[r2SCAN, on the structure from r2SCANh, of the electrons alone, at long wavelengths] rock-salt CaO [Fm-3m]: r2SCAN refractive index = 1.877, birefringence Δn (r2SCAN) = 0.000; vs experimental value: refractive index = 1.838 (lime, at 589 nm)
[r2SCAN, on the structure from HSE06, of the electrons alone, at long wavelengths] PmAg3Te3 [R-3, No. 148]: r2SCAN refractive index = 3.182, birefringence Δn (r2SCAN) = 0.149
[r2SCAN, on the structure from HSE06, of the electrons alone, at long wavelengths] TbCu3Te3 [R-3, No. 148]: r2SCAN refractive index = 3.460, birefringence Δn (r2SCAN) = 0.187
[r2SCAN, on the structure from r2SCANh, of the electrons alone, at long wavelengths] α-SnWO4: r2SCAN refractive index = 2.508, birefringence Δn (r2SCAN) = 0.246
[r2SCAN, on the structure from HSEsol, of the electrons alone, at long wavelengths] MgGa2SnAs4 [I-42m, No. 121]: r2SCAN refractive index = 3.294, birefringence Δn (r2SCAN) = 0.045
[r2SCAN, on the structure from HSEsol, of the electrons alone, at long wavelengths] MgIn2SnSb4 [I-42m, No. 121]: r2SCAN refractive index = 3.585, birefringence Δn (r2SCAN) = 0.056
[r2SCAN, on the structure from HSEsol, of the electrons alone, at long wavelengths] ordered Mg0.2Cd0.8Te [I-4m2, No. 119]: r2SCAN refractive index = 2.611, birefringence Δn (r2SCAN) = 0.020
[r2SCAN, on the structure from r2SCANh, of the electrons alone, at long wavelengths] two-layer pseudowollastonite (CaSiO3) [C2/c]: r2SCAN refractive index = 1.648, birefringence Δn (r2SCAN) = 0.039; vs experimental value: refractive index = 1.615 (α, pseudowollastonite); CaSiO3 (wollastonite, P-1): size of the birefringence = 0.0135 (single crystal, average value for the natural mineral)